Computed values

Within EV93, a neutral missing magnesium atom (site 5 of 7) in Mg₁₄GaSn [No. 38] (32-atom supercell) is found to have a N(E) within ~0.4 eV of E_F of 0.386 states/eV per atom.